Calculated properties

formula, space group, functional, WF [eV]
V₂RuGe(100) surface, "Ama2, orthorhombic", r²SCAN, 4.15